First-principles data

Task: estimate the r2SCAN+rVV10 result for a neutral O vacancy (V_O) (site 3 of 3) in AgInSe2O8 (C2/m) (36 atoms per supercell, pure elements as reference).
Answer: formation energy 1.5 eV

Q: What does HSE06 give for a neutral Ar interstitial in Mg2Pt6B (P4/mmm) (36-atom cell, from the pure elements) (remark: doubtful: it includes the strain energy of another functional's geometry)?
A: The formation energy is 6.6 eV.

Q: What does HSE06 give for a neutral Cu vacancy (V_Cu) (next to 2 P and 2 Si) in Ca2Cu4Si3P (P4mm) (30 atoms per supercell, pure elements as reference) (remark: doubtful: it includes the strain energy of another functional's geometry)?
A: The formation energy is 1.1 eV.

Task: estimate the HSE06 result for a neutral Co vacancy (V_Co) (10-fold site) in CaCo6Sb4 (P-6m2) (33 atoms per supercell, pure elements as reference) (remark: doubtful: it includes the strain energy of another functional's geometry).
Answer: formation energy -0.6 eV

Task: estimate the r2SCAN result for a neutral Sn vacancy (V_Sn) in SrRhSn (P4/nmm) (24 atoms per supercell, pure elements as reference).
Answer: formation energy 2.8 eV

Task: estimate the r2SCAN result for a neutral Ni vacancy (V_Ni) (next to 4 Co, 4 Mn and 4 Ni) in Mn2Co3Ni3 (P4mm) (32 atoms per supercell, pure elements as reference).
Answer: formation energy 1.9 eV

Q: What does PBEsol give for a neutral Ta vacancy (V_Ta) (4-fold site) in Ta4IrC2 (Cmcm) (42 atoms per supercell, pure elements as reference)?
A: The formation energy is 5.1 eV.

Q: What does LDA give for neutral Cu on the Ag site (Cu_Ag) in AgCu4In (F-43m) (24 atoms per supercell, pure elements as reference) (remark: doubtful: it includes the strain energy of another functional's geometry)?
A: The formation energy is 0.5 eV.

Task: estimate the r2SCAN result for neutral Ba on the Ca site (Ba_Ca) in BaSr4Ca4 (I4/mmm) (27 atoms per supercell, pure elements as reference).
Answer: formation energy 0.1 eV

Q: What does HSE06 give for a neutral Rb vacancy (V_Rb) in RbCl2 (I4/mmm) (30-atom supercell, Rb-rich conditions) (remark: doubtful: it includes the strain energy of another functional's geometry)?
A: The formation energy is 5.6 eV.

Task: estimate the MACE-MPA-0 (machine-learned potential) result for neutral Sn on the Te site (Sn_Te) (5-fold site) in Cs2PbSn2Te4 (C2/m) (27 atoms per supercell, pure elements as reference).
Answer: formation energy 1.8 eV

Q: What does SevenNet-0 (machine-learned potential) give for neutral Xe in an interstitial position (Xe_i) in LaCu2F8 (I422) (33 atoms per supercell, pure elements as reference) (remark: doubtful)?
A: The formation energy is 1.3 eV.